Crystal & Symmetry & Functional & Volume [Å³/atom] \\
\hline
monoclinic Li$_{2}$Se$_{3}$Sn$_{2}$ & C2/m, monoclinic & DFT-PBEsol & 23 \\